Calculations on an interstitial lithium atom (Liᵢ) in β-Si₃N₄ (charge state +1) with r²SCAN (remark: rough, as an atom is too loosely held to be harmonic) yield a force constant k of the Li–N stretch (6 nearest N atoms) of -0.8 eV/Å².